At the r2SCAN+rVV10 level, the MgGeAs$_2$(110)/AgAlSe$_2$(110) interface, fit 2 shows an ideal work of separation of 0.54 J/m^2, a distance between the closest film and substrate atoms of 2.49 Å and an interface dipole Δ of -0.25 eV.

At the r2SCAN+rVV10 level, the MgSc$_2$S$_4$(110)/SiC(110) (F$\bar{4}$3m) interface shows a work of separation W$_{sep}$ of 1.32 J/m^2, a shortest nearest-neighbor distance across the interface of 2.11 Å and an interface dipole Δ of -0.37 eV.

According to r2SCAN+rVV10, the Ru(0001)/Bi(0001) interface has a work of separation W$_{sep}$ of 1.62 J/m^2, a shortest nearest-neighbor distance across the interface of 2.83 Å and a ΔΦ (Ru relative to Bi) of 1.14 eV.

According to r2SCAN+rVV10, Pm-3m Sr3BiN(110) on Ia-3 Lu2O3(110) has a work of separation W$_{sep}$ of 0.95 J/m^2, a shortest nearest-neighbor distance across the interface of 2.39 Å and an interface dipole Δ of 0.08 eV.

At the r2SCAN+rVV10 level, the Ti$_2$C(111)/CaF$_2$(111) interface (remark: this method failed a lab check: work of separation) shows a work of separation W$_{sep}$ of 1.30 J/m^2.

At the r2SCAN+rVV10 level, Cmcm HfSi2(021) on P63/mmc Cr2AlC(0001) shows a work of separation W$_{sep}$ of 4.46 J/m^2, a shortest nearest-neighbor distance across the interface of 2.24 Å and a ΔΦ (HfSi$_2$ relative to Cr$_2$AlC) of 0.20 eV.

At the r2SCAN+rVV10 level, the Pt$_2$Si(112)–Pb(111) interface shows a work of separation W$_{sep}$ of 1.81 J/m^2, an adhesion work (no more than twice the surface energy of the metal) of 0.93 J/m^2, a contact angle of 0 ° and a film–substrate separation of 2.23 Å.

At the r2SCAN+rVV10 level, the SrBi$_2$O$_4$(100)/BeS(110) interface shows a work of separation W$_{sep}$ of 0.45 J/m^2, a shortest nearest-neighbor distance across the interface of 1.56 Å and an interface dipole Δ of -2.43 eV.